Simulation summary

compound; symmetry; functional; birefringence at 589 nm; refractive index at 589 nm; calculated height of the onset of absorption above the band gap [eV]
ZnCa2N2; I4/mmm, No. 139; an independent-particle absorption spectrum (r²SCAN+rVV10, shifted to HSE06's gap); 0.699; 2.61; 0.98
Au2PdCl4; I4/m, No. 87; an independent-particle absorption spectrum (r²SCAN+rVV10, shifted to HSE06's gap); 0.190; 2.25; 0.41
TiOBr2; Imm2, No. 44; an independent-particle absorption spectrum (r²SCAN+rVV10, shifted to HSE06's gap); 0.213; 2.39; 0.19
Ca4SbCl5; C2/m, No. 12; an independent-particle absorption spectrum (r²SCAN+rVV10, shifted to HSE06's gap); 0.087; 2.07; 0.04
MgKSb; P4/nmm, No. 129; an independent-particle absorption spectrum (r²SCAN+rVV10, shifted to HSE06's gap); 0.218; 3.18; 0.26
β-TaLi3O4; C2/c, No. 15; an independent-particle absorption spectrum (r²SCAN+rVV10, shifted to HSE06's gap); 0.036; 1.94; 0.18
MoNbLiO6; Pc, No. 7; an independent-particle absorption spectrum (r²SCAN, shifted to HSE06's gap); 0.144; 2.36; 0.65
ICl3; P-1; an independent-particle absorption spectrum (r²SCAN+rVV10, shifted to HSE06's gap); 1.012; 2.37; 0.60
ZnCsAs; P6_3/mmc, No. 194; an independent-particle absorption spectrum (r²SCAN+rVV10, shifted to HSE06's gap); 0.890; 3.14; 0.05
SbOF3; P-1, No. 2; an independent-particle absorption spectrum (r²SCAN+rVV10, shifted to HSE06's gap); 0.101; 1.64; 0.51
SnInBr3; Cmcm, No. 63; an independent-particle absorption spectrum (r²SCAN+rVV10, shifted to HSE06's gap); 0.130; 2.72; 0.29
Hg3SnF6; P-1; an independent-particle absorption spectrum (r²SCAN+rVV10, shifted to HSE06's gap); 1.069; 2.32; 0.42
Hg2SnF4; I4/m; an independent-particle absorption spectrum (r²SCAN+rVV10, shifted to HSE06's gap); 0.554; 2.42; 0.07
AsCl5; Pmmn, No. 59; an independent-particle absorption spectrum (r²SCAN, shifted to HSE06's gap); 0.114; 1.83; 0.58
BaCuScTe3; Cmcm; an independent-particle absorption spectrum (r²SCAN+rVV10, shifted to HSE06's gap); 0.807; 3.67; 0.44
AuK2Sb; Cmcm, No. 63; an independent-particle absorption spectrum (r²SCAN+rVV10, shifted to HSE06's gap); 1.542; 3.65; 0.40